Formula & Symmetry & Functional & Result \\
\hline
Li2SOH2 & Pmn21 & HSE06 & computed VBM–CBM gap 4.5 eV \\
GaMnNb & I4mm & PET-OMat-S (machine-learned potential) & stiffness matrix element C44 49.58 GPa; Poisson's ratio νH in the Hill approximation 0.338; polycrystalline longitudinal elastic wave velocity vl 4.686 km/s; transverse acoustic velocity vT in polycrystalline form 2.317 km/s; elastic Debye temperature θD 315.2 K \\
AuPd2RhMg4 & R-3m & r²SCAN+SOC & N(E) within ~0.2 eV of EF 0.401 states/eV per atom \\
Mo3Nb2W & Cmmm & r2SCAN & density ρ 11.12 g/cm³; mean nearest-neighbour distance 2.743 angstrom; cell length a 3.195 angstrom; b-axis length 4.539 angstrom; unit cell dimension c 13.54 angstrom; mean bond length between the W site and its 8 nearest neighbours 2.743 angstrom \\